compound & symmetry & system & measured & theory & remark & theoretical band gap [eV] \\
\hline
ordered NaTa0.5Nb0.5O3(11-20) & R-3, No. 148 & 5.5-Å-thick slab & - & GGA-PBE & - & 3.5 \\
MgInPt2Zn2 & Imm2 & - & - & GGA-PBEsol & - & 0.0 \\
zinc-blende Si0.5Ge0.5 & F-43m, No. 216 & - & Si0.5Ge0.5 (alloy, amorphous): optical gap = 1.45 eV (film, hydrogenated a-Si,Ge:H, about 50 at.% Ge, glow discharge, Tauc plot) & HSEsol & - & 1.0 \\
LaOSbZn & P4/nmm, No. 129 & - & - & HSEsol & - & 0.6 \\
ScYN2 & P4/mmm & - & - & r²SCAN & - & 0.4 \\
AsIn4N3 & Pm-3m, No. 221 & - & - & GGA-PBE & - & 0.0 \\
ReO3-type molybdenum trioxide & Pm-3m, No. 221 & - & MoO3 (Pnma): optical gap = 3.05 eV (direct edge, optical spectra) & r²SCAN & - & 0.2 \\
ordered Ga0.75Al0.25P0.75Sb0.25 & Pmm2, No. 25 & - & - & HSE & - & 1.5 \\
TaW & Cmmm & (100) surface, 14.4 Å film & - & GGA-PBEsol & - & 0.0 \\
Pb3S4Sn & Pm-3m, No. 221 & - & - & PBE0 & doubtful: the run may have ended in a false, metastable or unconverged electronic or spin state & 0.0 \\
Cd2F9K3Mg & P-3m1, No. 164 & - & - & HSEsol & - & 6.1 \\
PbSb2O6-type calcium metaantimonate(11-20) & P-31m, No. 162 & 5.3-Å-thick slab & bulk CaSb2O6 (layered structure, P-31m): band gap = 3.6 eV & HSE & - & 4.0 \\
lanthanum aluminate(100) & I4/mcm, No. 140 & 5.4-Å-thick slab & bulk LaAlO3 (perovskite, R-3c): band gap = 5.6 eV & PBEsol+D3 & - & 3.7 \\
ordered YSc0.5Al1.5N3 & Pmmm, No. 47 & - & - & GGA-PBE & - & 0.8 \\
ordered Sn0.5Ge0.5O2 & P2_1/c, No. 14 & - & - & GGA-PBE & - & 0.7 \\
GeSb2SeTe3 & R3m & sheet, 2 layers & - & LDA & - & 0.0 \\